Q: What does r²SCAN give for ordered In$_{0.25}$Al$_{0.75}$As$_{0.25}$Sb$_{0.75}$ in Pm?
A: The mean electron mass is 0.11 m_e.

Q: What does HISS give for NbPt$_{4}$ in I4/m?
A: The density of states within about 0.2 eV of the Fermi level is 0.668 states/eV per atom, the shear modulus (Hill average) is 93.96 GPa, the Young's modulus (Hill average) is 253.8 GPa, the elastic constant C11 is 398.2 GPa, the elastic constant C12 is 212.0 GPa and the elastic constant C13 is 235.7 GPa.

Task: estimate the HSE06 result for K$_{2}$NaSbO$_{4}$ in I$\bar{4}$.
Answer: calculated smallest direct gap 4.480 eV

Task: estimate the r²SCAN result for CaVB$_{4}$ in P6/mmm.
Answer: density 3.856 g/cm³, mean distance to the nearest neighbour 2.012 Å, lattice constant a 3.040 Å, lattice constant c 7.225 Å and mean distance from the V site to its 12 nearest neighbours 2.321 Å